Task: estimate the r2SCAN meta-GGA result for the (111) surface plane of NbSi (niobium silicide) (Cmcm, no. 63).
Answer: E$_{vac}$ − E$_{F}$ 4.45 eV

Task: estimate the r2SCAN meta-GGA result for the intermetallic BaMg$_{2}$Pd(130) surface (Cmcm, no. 63).
Answer: E$_{vac}$ − E$_{F}$ 2.92 eV

Task: estimate the r2SCAN meta-GGA result for the intermetallic Pt$_{3}$CuSn$_{4}$(10$\bar{1}$3) surface (P$\bar{3}$m1, no. 164).
Answer: E$_{vac}$ − E$_{F}$ 4.60 eV

Q: What does r2SCAN meta-GGA give for the (311) surface plane of Mg$_{2}$RhB$_{6}$ (magnesium rhodium boride) (Pbam, no. 55)?
A: The E$_{vac}$ − E$_{F}$ is 4.31 eV.

Task: estimate the r2SCAN meta-GGA result for the intermetallic LaCo$_{3}$Al$_{3}$(001) surface (P4/nmm, no. 129).
Answer: E$_{vac}$ − E$_{F}$ 2.40 eV

Task: estimate the r2SCAN+rVV10 result for the B20 CoSi(210) surface (spin polarization neglected).
Answer: E$_{vac}$ − E$_{F}$ 4.94 eV
Measurements on CoSi (P213) find a work function of 4.87 eV (polycrystal).

Task: estimate the r2SCAN meta-GGA result for the (112) surface plane of TaIrGe (tantalum iridium germanide) (Pnma, no. 62).
Answer: E$_{vac}$ − E$_{F}$ 4.65 eV

Q: What does r2SCAN meta-GGA give for the (100) surface plane of Ni$_{3}$GaSi$_{5}$ (nickel gallium silicide) (Imm2, no. 44) (spin polarization neglected)?
A: The E$_{vac}$ − E$_{F}$ is 4.85 eV.